Simulation summary

Ba6Ag5 (space group Immm) / DFT-r2SCAN / volume: 37.0 Å³ per atom
cubic ytterbium rhodium carbide YbRh3C (space group Pm-3m) / DFT-r2SCAN / volume: 14.1 Å³ per atom
monoclinic Y3Ru2Ga4 intermetallic (space group C2/m) / DFT-r2SCAN / volume: 19.9 Å³ per atom
tetragonal Ga14AlSn intermetallic (space group P4/mmm) / DFT-r2SCAN / volume: 18.4 Å³ per atom
orthorhombic Al3Au2HfPtZr2 (space group Amm2) / DFT-r2SCAN / volume: 18.1 Å³ per atom
monoclinic Ca2Pt2Ag intermetallic (space group C2/c) / DFT-r2SCAN / volume: 21.5 Å³ per atom
Y6Fe (space group Pnma) / DFT-r2SCAN / volume: 30.6 Å³ per atom
trigonal scandium niobium indium carbide ScNb3In2C2 (space group P3m1) / DFT-r2SCAN / volume: 16.3 Å³ per atom
CrTi2Te6 (space group C2/m) / r²SCAN+rVV10 / volume: 27.0 Å³ per atom
BaTi2P2O (space group P4/mmm) / DFT-r2SCAN / volume: 19.1 Å³ per atom
trigonal Au3C6KN6Ni (space group P312) / DFT-r2SCAN / volume: 18.1 Å³ per atom
monoclinic lanthanum iridium germanide La5Ir2Ge5 (space group C2/m) / DFT-r2SCAN / volume: 25.1 Å³ per atom
tetragonal calcium nickel aluminum phosphide Ca2Ni3AlP4 (space group P-4m2) / DFT-r2SCAN / volume: 15.0 Å³ per atom
tetragonal Ni8Zn intermetallic (space group I4/mmm) / DFT-r2SCAN / volume: 10.7 Å³ per atom
RbK2PdF6 (space group P21/c) / DFT-r2SCAN / volume: 18.1 Å³ per atom
La3RhPd (space group P21/c) / DFT-r2SCAN / volume: 28.5 Å³ per atom